* PtAl2, (311) film, about 7 Å thick: WC computed energy gap 0.00 eV